Simulation summary

Formula	Space group	Case	Method	Remark	Result
Ru(0001) (clean) vs. a-HfO<sub>2</sub> (6.7 OH nm⁻²)	-	initial uptake of tetrakis(dimethylamido)hafnium after the inhibitor diethyl sulfide (100 Pa; a full layer wherever it stays), under 10 Pa of precursor	transition-state theory on rev-vdW-DF2//r2SCAN+rVV10 (no better than guessing on published processes)	this method missed its lab check on sticking probabilities; first steps on ideal surfaces, not a film's selectivity; one patch of a glass that a learned potential made; this approach missed its lab check on selectivity; uptake on Ru(0001) is rough	log10 of the Ru(0001)/HfO<sub>2</sub> uptake rate ratio at 150 °C -15.6; log10 of the Ru(0001)/HfO<sub>2</sub> uptake rate ratio at 250 °C -14.7; log10 of the Ru(0001)/HfO<sub>2</sub> uptake rate ratio at 350 °C -13.8
α-Al2O3	R-3c	interstitial C, net spin 0 μB at charge +2 and 1 μB at charge +1, in a metastable form at charge +2	r2SCAN + one-dimensional multiphonon theory with HSE06 coupling	the same atoms are lower as another defect; one charge is never the lowest (negative U); from an extrapolated curve; near or past the s-wave limit, so it only shows fast capture; such values missed their lab check badly, and real capture can be far faster	direct nonradiative multiphonon electron capture cross section at T = 300 K, initial charge state +2 1.9e-13 cm²
fcc-Au<sub>0.75</sub>Pd<sub>0.25</sub> random alloy	-	-	r2SCAN meta-GGA	-	mean QTAIM (Bader) charge of Au -0.02 e; mean QTAIM (Bader) charge of Pd 0.07 e
the reaction NH* → H* + N* on Mo/Si-terminated tetragonal MoSi2(110)	-	-	harmonic transition-state theory on rev-vdW-DF2	this method missed its lab check on barriers	log10(k<sub>1</sub>/s⁻¹), forward step, T = 200 °C 0.1; log10(k<sub>1</sub>/s⁻¹), forward step, T = 300 °C 2.3; log10(k<sub>1</sub>/s⁻¹), forward step, T = 400 °C 3.9; log10(k<sub>rev</sub>/s⁻¹) at 300 °C, per site at unit coverages 2.0
beta-gallium(III) oxide	-	Al<sub>Ga</sub>-V<sub>Ga</sub> associate, charge -1, spin 1, on the Ga site with 4 O at a mean 1.84 Å and the Ga site with 4 O at a mean 1.84 Å, about C2h symmetry, nucleus: Ga with 6 O at 1.92 to 2.11 Å, 3.46 Å from the atom with the most spin, mean of 2 alike	DD-PBE0 on HSE06 geometries	the isotropic part lacks core polarization	isotropic hyperfine parameter a(⁶⁹Ga) -1.04 MHz; ⁶⁹Ga anisotropic hyperfine parameter b (A∥ = a + 2b) 0.21 MHz
a-Ga-Zn-O (cation ratio Ga:Zn = 1:1)	-	Zn atom (bonded to 4 O; 3.67 Å from the defect) at an O vacancy holding two H (charge 0; as two H on metals; the missing O was bonded to 2 Ga and 1 Zn; nearest metals Ga at 1.8 Å, Zn at 1.9 Å, Ga at 2.2 Å, Zn at 3.2 Å and Ga at 3.2 Å)	LAK on r2SCAN geometries	such values missed their lab check; a learned potential made the glass	nuclear quadrupole coupling constant C_Q of ⁶⁷Zn 9.5 MHz
CO2 adsorbed on Ir(111)	-	-	r2SCAN+rVV10//rev-vdW-DF2	the same calculation in rev-vdW-DF2 missed its lab check	adsorption energy (negative values indicate binding) -0.26 eV; formation energy relative to H<sub>2</sub>O(g), CH<sub>4</sub>(g) and H<sub>2</sub>(g) 2.06 eV
the transition state of the gas-phase abstraction Ir(acac)(CO)2 + OH → Ir(CH3C(O)CHC(CH2)O)(CO)2 + H2O	-	doublet path; acac: acetylacetonate	ωB97X-D3(BJ)	-	unsigned imaginary frequency ν<sub>i</sub> 1190 cm⁻¹; r(C–O) for the extra bond linking the two reactants 2.50 angstrom; MBO(C–O) for the additional bond between reactants 1 and 2 0.13; Hirshfeld charge of the first reactant fragment 0.09 e; net spin population (α − β) on the first reactant moiety 0.37
gas-phase reaction Mo(cyclo[CH2CHCHCHCHCHCH])(CO)2 + SiF(OH)(OSiH3)2 → MoH(cyclo[CH2CHCHCHCHCHCH])(OSiF(OSiH3)2)(CO)2	-	second reactant: a molecular model of a silanol beside a fluoride; surface modeled: silica	PBE0-D3(BJ)//ωB97X-D3(BJ)	not checked against measurements; a species has a lower, rearranged form	ΔH<sub>rxn</sub> at 298 K -75.5 kJ/mol
thermal ALD of Ni2Si on Ni-terminated δ-Ni2Si(100) (axes b < a < c) from NiCp(NO), then SiH4, then H2	-	doses: 10 Pa for 2 s then 100 Pa for 10 s then 100 Pa for 10 s, with 5 s purges	a mean-field microkinetic model on rev-vdW-DF2 (worse than guessing on published processes)	this model missed its lab check; the precursor already loosens a ligand as it lands; the model has no sink for the precursor's carbon, so any that stays limits growth; saturation is unsure, as dense layers rebuild the surface; self-limited growth, off the film's composition	net Ni deposition per ALD cycle at 400 °C 4.5 atoms/nm²; net Si deposition per ALD cycle at 400 °C 9.0 atoms/nm²
Ag (elemental silver)	Fm-3m	N<sub>i</sub>	r2SCAN meta-GGA	-	relaxation volume in a 216-site supercell 12.1 Å3; minimum interatomic distance between the defect atom and Ag 2.20 angstrom; Q<sub>Bader</sub>(N), defect atom -1.04 e
amorphous In-Ga-Zn-O (In:Ga:Zn = 1:1:2)	-	O atom (bonded to 1 In, 1 Ga and 2 Zn at 1.91 to 2.36 Å), quenched, defect-free, sample ID 3	r2SCAN with semicore states	such values missed their lab check; a learned potential made the glass; the sign means little, as η is near 1	electric quadrupole coupling constant C_Q of the O-17 nucleus 3.43 MHz
bare Ru(0001) versus hydroxylated monoclinic ZrO2(-111), with 4.5 bridging OH per nm²	-	initial uptake of tricarbonyl(trimethylenemethane)ruthenium after the inhibitor bis(dimethylamino)dimethylsilane (100 Pa; a full layer wherever it stays), precursor at 10 Pa	transition-state theory on r2SCAN+rVV10 (no better than guessing on published processes)	this method missed its lab check on sticking probabilities; first steps on ideal surfaces, not a film's selectivity; this approach missed its lab check on selectivity; uptake on Ru(0001) may be too high; uptake on ZrO2 may be too low	log10 of the Ru(0001)/ZrO<sub>2</sub> uptake rate ratio at 150 °C 43.5; log10 of the Ru(0001)/ZrO<sub>2</sub> uptake rate ratio at 250 °C 35.0
InGaZnO<sub>4</sub> (IGZO)	P2/m	Zn<sub>Ga</sub>-Zn<sub>Ga</sub> associate, Ga and Zn ordered in rows, charge 0, spin 1, about C2h symmetry, nucleus: Ga with 5 O at 1.86 to 2.20 Å, 3.8 Å from the atom with the most spin, mean of 4 alike	PBEsol on HSE06 geometries	a mean over unlike nuclei or directions; not a gapped ground state in this method; the isotropic part lacks core polarization	isotropic hyperfine parameter a(⁶⁹Ga) -4.05 MHz; ⁶⁹Ga anisotropic hyperfine parameter b (A∥ = a + 2b) 0.14 MHz
thermally driven atomic layer deposition of RhSi on RhSi(011) (MnP prototype, b < a < c, Si termination) with the RhF<sub>6</sub> half-cycle followed by the SiH<sub>3</sub>CH<sub>3</sub> half-cycle	-	doses: 10 Pa for 2 s then 100 Pa for 10 s, with 5 s purges	a mean-field microkinetic model on RPBE//rev-vdW-DF2 (worse than guessing on published processes)	this model missed its lab check; some by-products' volatility is assumed; saturation is unsure, as dense layers rebuild the surface; a dose's limit may be the assumed depth at some temperatures; near this end, etching may be this functional's error	top of the ALD temperature window over a 50 to 400 °C sweep 325 °C
CF<sub>4</sub> on fluorinated m-HfO<sub>2</sub>(-111), surface F density 18.3 × 10¹⁴ cm⁻²	-	adsorbed as the whole molecule, 0.76 per square nanometre	r2SCAN+rVV10	the surface is metastable, as it has a lower form	adsorbate net charge from Bader analysis 0.00 e; adsorption-induced vacuum level shift -0.15 eV